Calculated properties

crystal & space group & system & theory & remark & result \\
\hline
LaAuO3 & Pbcm & 600 K & r2SCAN meta-GGA & - & lattice thermal conductivity 4.0 W/(m K); isotopically pure lattice thermal conductivity 4.1 W/(m K); lattice thermal conductivity in 100 nm grains 2.8 W/(m K); lattice thermal diffusivity 1.6 mm²/s; isochoric heat capacity 2.58 MJ/(m³ K); heat capacity weighted anharmonic linewidth percent of frequency 3.8 \\
SrCoRuO6 & P312 & - & r2SCAN+U and HSE06 & signs depend on the cell's orientation & piezoelectric stress coefficient (e14) -0.13 C/m²; piezoelectric stress coefficient (e22) -0.32 C/m² \\
BaTiN2 & P4/nmm & - & r2SCAN meta-GGA & - & highest phonon frequency 820 cm-1; highest longitudinal phonon frequency at gamma 820 cm-1; mean phonon frequency 326 cm-1; Debye temperature of the mean phonon frequency 626 K; widest phonon gap 49 cm-1; zero point energy 60.6 meV/atom \\
K3O(NO2) & I4cm & - & r2SCAN meta-GGA & - & highest phonon frequency 1255 cm-1; mean phonon frequency 278 cm-1; Debye temperature of the mean phonon frequency 533 K; widest phonon gap 476 cm-1; zero point energy 51.7 meV/atom; isochoric specific heat at 298 K 0.819 J/(g K) \\